First-principles data

## SrBi2O4 (C2/m), Ga-on-Bi substitution (site 2 of 2), substitution level 1/8
r2SCAN+rVV10 results
lattice constant a: 19.02 Å
lattice constant b: 4.243 Å
lattice constant c: 6.009 Å
mean distance from the doped site to its 4 nearest neighbours: 1.898 Å
change in volume per atom: -2.729 %

## PbSnSSe (Cm), (010) face, 10.6 Å slab
HISS results
ionization potential: 5.40 eV

## half-Heusler YPdBi (F-43m), neutral Bi vacancy, 24-atom cell, from the pure elements
r2SCAN results
defect formation energy: 3.80 eV

## ZrTa5Al2C4 (P-3m1), W-on-Ta substitution (site 3 of 3), substitution level 1/20
r2SCAN results
substitution energy: 1.97 eV